SrPdH<sub>4</sub> (space group Immm, #71), +1.5% shear deformation between [001] and [100]
functional: DFT-PBEsol
remark: without LO-TO splitting
highest phonon wavenumber at q = 0 (without LO–TO splitting): 1922 cm^-1

InHCl (space group I4/mmm, #139), P = 4 GPa
functional: DFT (LDA)
remark: without LO-TO splitting
highest phonon wavenumber at q = 0 (without LO–TO splitting): 3923 cm^-1

CuNb<sub>2</sub>Sb<sub>3</sub> (space group P-4m2, #115)
functional: DFT (r2SCAN)
remark: without LO-TO splitting
highest phonon wavenumber at q = 0 (without LO–TO splitting): 223 cm^-1

In<sub>3</sub>GaP<sub>3</sub>As (space group Pmm2, #25)
functional: DFT-PBEsol
remark: without LO-TO splitting
highest phonon wavenumber at q = 0 (without LO–TO splitting): 341 cm^-1

Al<sub>5</sub>N<sub>2</sub>P<sub>3</sub> (space group R3m, #160)
functional: BEEF-vdW
remark: without LO-TO splitting
highest phonon wavenumber at q = 0 (without LO–TO splitting): 705 cm^-1

MgCdSSe (space group P3m1, #156), P = 3 GPa
functional: DFT-PBEsol
remark: without LO-TO splitting
highest phonon wavenumber at q = 0 (without LO–TO splitting): 358 cm^-1

IrRhZn4Si2 (space group P-6m2)
functional: DFT-PBEsol
remark: without LO-TO splitting
highest phonon wavenumber at q = 0 (without LO–TO splitting): 412 cm^-1

MgIr<sub>2</sub>In (space group P4/mmm, #123)
functional: PET-OMat-S (machine-learned potential)
remark: without LO-TO splitting
highest phonon wavenumber at q = 0 (without LO–TO splitting): 290 cm^-1

Be<sub>2</sub>ZnSe<sub>3</sub> (space group Cc, #9), ε<sub>biax</sub> = +2.4% in the (001) plane
functional: DFT-PBEsol
remark: without LO-TO splitting
highest phonon wavenumber at q = 0 (without LO–TO splitting): 517 cm^-1

HOF (space group P2<sub>1</sub>2<sub>1</sub>2<sub>1</sub>, #19), P = 2 GPa
functional: MACE-MPA-0+D3(BJ) (machine-learned potential)
remark: doubtful: it relaxed to a cell whose proportions differ from the given one's by over 8%; without LO-TO splitting
highest phonon wavenumber at q = 0 (without LO–TO splitting): 2951 cm^-1

zinc-blende CdSe (space group F-43m), -2% biaxial strain in the (110) plane
functional: hybrid DFT (HSE06)
remark: without LO-TO splitting
highest phonon wavenumber at q = 0 (without LO–TO splitting): 169 cm^-1
experimental value: unstrained CdSe (zincblende, F-43m): zone-centre TO phonon 169 cm⁻¹ (300 K)

ScNi<sub>2</sub>B<sub>2</sub> (space group C2/c, #15)
functional: DFT-PBEsol
remark: without LO-TO splitting
highest phonon wavenumber at q = 0 (without LO–TO splitting): 921 cm^-1